Calculated properties

| Crystal | System | Functional | Remark | Result |
|---|---|---|---|---|
| Si₂Ge≡Ge• centre near the SiO₂/relaxed Si₀.₇₅Ge₀.₂₅(001) interface | 0.9 Å into the Si0.75Ge0.25 from interface 1, total charge 0, reaction: Ge• + HF → Ge-F + H | LC-ωPBE | one path at one site in one model; not checked against measurements | reaction energy ΔEr with non-interacting reactants and non-interacting products 0.92 eV |
| TiO₂-terminated (001) face of tetragonal SrTiO₃, bare to begin with, after each of 2.5 O per nm² is replaced by 2 F | removal of one surface atom as SrF2(g), A = 1.21 nm² per surface cell | HSE06//r²SCAN+rVV10 | not checked against measurements; an upper bound | ΔE_removal at the most favorable site found, with any ligands drawn from the surface 4.20 eV |
| amorphous oxide with a metal composition of In:Ga:Zn = 3:2:1 | O atom (neighbours Ga at 1.89 Å (which has 4 O), In at 2.22 Å (6 O), Zn at 2.25 Å (5 O), In at 2.46 Å (6 O), In at 2.54 Å (4 O); 3.01 Å from the defect) at an O vacancy (charge 0; the missing O was bonded to 1 In, 1 Ga and 1 Zn; nearest metals In at 1.8 Å, Ga at 2.5 Å, Zn at 2.6 Å, Zn at 2.7 Å and In at 3.3 Å) | r²SCAN with a full core hole | such values missed their lab check; a learned potential made the glass; it may ionize in a larger cell | chemical shift of the O K absorption edge onset vs. the same atom with the defect absent -0.60 eV; O K-edge XANES centroid shift (same atom, with defect minus without) -0.05 eV |
| AlN | (Ga_Al–Va_Al) defect complex, charge 0, spin 3/2, about Cs symmetry, nucleus: Al with 4 N at 1.87 to 1.89 Å, 1.88 Å from the atom with the most spin, mean of 2 alike | r²SCAN on HSE06 geometries | the isotropic part lacks core polarization | isotropic ²⁷Al HFCC -7.55 MHz; b(²⁷Al) = (A∥ − A_iso)/2 0.39 MHz |
| rhombohedral BaTiO₃ | Agᵢ center | DFT-HSE06 | a lower state may be missing; less sure for a partly filled d or f shell; the host's gap is unsure; this method missed its lab check | ε(2+/3+) − Ev 1.54 eV; Ec − ε(2+/3+) 2.62 eV; ε(1+/2+) − Ev 1.93 eV; Ec − ε(1+/2+) 2.23 eV |
| monocation [Ni(C₃H₄N₂)₂(OH)(H₂O)₃]⁺ in water solution | octahedral, triplet, ligand bound by 2 ring N, protonated at ring N ×2; ligand, in any protonation state: imidazole | ωB97M-V/SMD//B3LYP-D4 with no outer waters | - | lowest Wiberg bond order from Ni to the ligand's ring N 0.21; highest Wiberg bond order from Ni to the ligand's ring N 0.23; Wiberg bond order of the Ni–hydroxide bond 0.24; smallest Wiberg bond order among the Ni–OH2 bonds 0.12; max. WBI(Ni–OH2) 0.14 |
| one Hf atom on suspended single-layer 1H-WSe₂ with a vacancy cluster of one W plus its six nearest-neighbour Se atoms | - | rev-vdW-DF2 on r²SCAN+rVV10 geometries | not checked against measurements; may not be converged; the empty opening is metastable; leaving the opening costs more | penetration barrier through the sheet from the landing site 0.02 eV |
| formation of [WO(C₂O₄)(OH)(H₂O)₂] from [WO(OH)₃(H₂O)₂] and C₂H₂O₄ in aqueous solution with release of 2 H₂O | ligand, in any protonation state: oxalate | ωB97M-V/SMD//B3LYP-D4 with 12 explicit outer waters | not checked against measurements, and ωB97M-V/SMD's mean absolute error on binding constants is 2.5 log units | logarithm of the equilibrium constant (log_10 K) at 25 °C 6.0; standard reaction free energy ΔG° at 25 °C -34.4 kJ mol⁻¹ |